non-crystalline In–Ga–Zn oxide with [In]:[Ga]:[Zn] = 1:3:6, Zn atom (neighbours O at 1.95, 1.98 and 2.08 Å; H at 1.76 Å; nearest metal Zn at 2.82 Å; 1.76 Å from the defect) at an O vacancy holding one H (charge 0; as H on metal; the missing O was bonded to 1 Ga and 3 Zn; nearest metals Zn at 1.8 Å, Zn at 2.0 Å, Ga at 2.2 Å, Zn at 2.5 Å and Zn at 3.2 Å) by LAK on r²SCAN geometries (remark: a learned potential made the glass; this form is never the stable one in HSE06) -> s-projected atomic spin population (PAW sphere) 0.005 electrons, atomic p spin population (PAW sphere) 0.008 electrons, atomic d spin population ρd within the PAW radius 0.003 electrons
reduced-density amorphous InGaZnO4 (ρ = 5.24 g cm⁻³), Zn atom (neighbours O at 1.96, 2.05, 2.06 and 2.07 Å; nearest metal In at 3.10 Å; 2.22 Å from the defect) at an O vacancy with one H 2.5 Å away (charge 0; as H on metal; the missing O was bonded to 1 In, 1 Ga and 1 Zn; the metals nearest to the vacant site are In at 2.0 Å, Zn at 2.2 Å, In at 2.6 Å, Ga at 3.1 Å and Zn at 3.1 Å) by HSE06 on r²SCAN geometries (remark: a learned potential made the glass; this form is never the stable one in HSE06) -> s-projected atomic spin population (PAW sphere) 0.007 electrons, atomic p spin population (PAW sphere) 0.016 electrons, atomic d spin population ρd within the PAW radius 0.012 electrons
amorphous Ga-Zn-O with Ga:Zn = 5:1, Ga atom (neighbours O at 1.83, 1.86 and 2.02 Å; H at 1.95 Å; nearest metal Ga at 2.59 Å; 1.85 Å from the defect) with the most spin in its sphere at an O vacancy holding one H (charge 0; as H on metal; the missing O was bonded to 3 Ga; nearest metals Ga at 1.8 Å, Ga at 1.9 Å, Ga at 2.5 Å, Ga at 3.0 Å and Zn at 3.0 Å) by LAK on r²SCAN geometries (remark: a learned potential made the glass; this form is never the stable one in HSE06) -> s-projected atomic spin population (PAW sphere) 0.082 electrons, atomic p spin population (PAW sphere) 0.104 electrons, atomic d spin population ρd within the PAW radius 0.012 electrons
amorphous Ga2O3, Ga atom (neighbours O at 1.87, 1.88 and 1.90 Å; nearest metal Ga at 2.99 Å; 3.79 Å from the defect) with the most spin in its sphere at an O vacancy holding one H (charge 0; as H on metal; the missing O was bonded to 3 Ga; nearest metals Ga at 2.0 Å, Ga at 2.1 Å, Ga at 2.1 Å, Ga at 3.0 Å and Ga at 3.2 Å) by r2SCAN meta-GGA (remark: a learned potential made the glass; this form is never the stable one in HSE06) -> s-projected atomic spin population (PAW sphere) 0.177 electrons, atomic p spin population (PAW sphere) 0.128 electrons, atomic d spin population ρd within the PAW radius 0.003 electrons
non-crystalline In–Ga–Zn oxide with [In]:[Ga]:[Zn] = 5:1:3, O atom (neighbours Zn at 1.98 Å (which has 4 O), In at 2.18 Å (5 O), In at 2.23 Å (6 O), In at 2.29 Å (5 O); 2.73 Å from the defect) at an O vacancy with one H 2.4 Å away (charge 0; as H on metal; the missing O was bonded to 2 In, 1 Ga and 1 Zn; the metals nearest to the vacant site are In at 2.0 Å, In at 2.0 Å, In at 2.6 Å, In at 3.3 Å and Ga at 3.5 Å) by LAK on r²SCAN geometries (remark: a learned potential made the glass; the structure isn't a minimum in HSE06; it may ionize in a larger cell; this form is never the stable one in HSE06) -> s-projected atomic spin population (PAW sphere) 0.011 electrons, atomic p spin population (PAW sphere) 0.056 electrons
amorphous In-Zn-O with In:Zn = 1:2, O atom (neighbours Zn at 1.95 Å (which has 4 O), Zn at 1.99 Å (4 O), Zn at 2.06 Å (4 O), In at 2.22 Å (4 O); 2.88 Å from the defect) at an O vacancy with one H 3.9 Å away (charge 0; as H on metal; the missing O was bonded to 1 In and 3 Zn; the metals nearest to the vacant site are In at 1.9 Å, Zn at 1.9 Å, In at 2.4 Å, In at 2.6 Å and Zn at 3.2 Å) by LAK on r²SCAN geometries (remark: a learned potential made the glass; it may ionize in a larger cell; this form is never the stable one in HSE06) -> s-projected atomic spin population (PAW sphere) 0.005 electrons, atomic p spin population (PAW sphere) 0.051 electrons
amorphous Ga-Zn-O with Ga:Zn = 1:1, H atom (neighbours Zn at 1.62 Å (which has 3 O), Zn at 1.70 Å (3 O); nearest O at 2.59 and 2.84 Å) at an O vacancy holding one H (charge 0; as H on metal; the missing O was bonded to 1 Ga and 2 Zn; nearest metals Zn at 1.6 Å, Ga at 1.9 Å, Zn at 1.9 Å, Ga at 3.3 Å and Ga at 3.4 Å) by r2SCAN meta-GGA (remark: a learned potential made the glass; this form is never the stable one in HSE06) -> s-projected atomic spin population (PAW sphere) 0.042 electrons
non-crystalline In–Ga–Zn oxide with [In]:[Ga]:[Zn] = 5:1:6, In atom (neighbours O at 2.06, 2.06, 2.07 and 2.07 Å; nearest metal Zn at 3.03 Å; 2.27 Å from the defect) at an O vacancy (charge +1; the missing O was bonded to 2 In and 2 Zn; nearest metals Zn at 2.1 Å, In at 2.1 Å, Zn at 2.2 Å, In at 2.3 Å and Ga at 3.7 Å) by LAK on r²SCAN geometries (remark: a learned potential made the glass; the structure isn't a minimum in HSE06; it may ionize in a larger cell; this form is never the stable one in HSE06) -> s-projected atomic spin population (PAW sphere) 0.008 electrons, atomic p spin population (PAW sphere) 0.001 electrons, atomic d spin population ρd within the PAW radius 0.004 electrons
amorphous Ga-Zn-O with Ga:Zn = 2:1, Ga atom (neighbours O at 1.80, 1.88 and 1.99 Å; H at 1.79 Å; nearest metal Zn at 2.70 Å; 1.7 Å from the defect) at an O vacancy holding one H (charge 0; as H on metal; the missing O was bonded to 3 Ga; nearest metals Ga at 1.7 Å, Ga at 2.0 Å, Ga at 2.0 Å, Zn at 3.5 Å and Ga at 3.5 Å) by LAK on r²SCAN geometries (remark: a learned potential made the glass; this form is never the stable one in HSE06) -> s-projected atomic spin population (PAW sphere) 0.025 electrons, atomic p spin population (PAW sphere) 0.029 electrons, atomic d spin population ρd within the PAW radius 0.012 electrons
amorphous In-Ga-O with In:Ga = 1:1, O atom (neighbours Ga at 1.84 Å (which has 2 O), Ga at 1.86 Å (4 O), In at 2.15 Å (6 O); 2.94 Å from the defect) at an O vacancy holding one H (charge 0; as H on metal; the missing O was bonded to 3 In and 1 Ga; nearest metals Ga at 1.7 Å, In at 2.2 Å, In at 2.7 Å, In at 2.8 Å and Ga at 3.5 Å) by HSE06 on r²SCAN geometries (remark: a learned potential made the glass; this form is never the stable one in HSE06) -> s-projected atomic spin population (PAW sphere) 0.008 electrons, atomic p spin population (PAW sphere) 0.045 electrons
non-crystalline In–Ga–Zn oxide with [In]:[Ga]:[Zn] = 2:1:1, O atom (neighbours Zn at 1.94 Å (which has 4 O), In at 2.05 Å (4 O), In at 2.12 Å (5 O); 2.82 Å from the defect) at an O vacancy with one H 3.2 Å away (charge 0; as H on metal; the missing O was bonded to 2 Ga and 1 Zn; the metals nearest to the vacant site are Ga at 1.8 Å, In at 1.9 Å, Zn at 1.9 Å, Ga at 3.2 Å and Ga at 3.3 Å) by LAK on r²SCAN geometries (remark: a learned potential made the glass; this form is never the stable one in HSE06) -> s-projected atomic spin population (PAW sphere) 0.008 electrons, atomic p spin population (PAW sphere) 0.087 electrons
non-crystalline In–Ga–Zn oxide with [In]:[Ga]:[Zn] = 2:3:1, In atom (neighbours O at 1.99, 2.09, 2.13, 2.32 and 2.36 Å; nearest metal Zn at 3.10 Å; 4.96 Å from the defect) at an O vacancy with one H 2.3 Å away (charge 0; as H on metal; the missing O was bonded to 2 Ga and 1 Zn; the metals nearest to the vacant site are Ga at 1.6 Å, Zn at 2.6 Å, Ga at 2.9 Å, Zn at 3.4 Å and Ga at 3.4 Å) by r2SCAN meta-GGA (remark: a learned potential made the glass; this form is never the stable one in HSE06) -> s-projected atomic spin population (PAW sphere) 0.001 electrons, atomic p spin population (PAW sphere) 0.000 electrons, atomic d spin population ρd within the PAW radius 0.000 electrons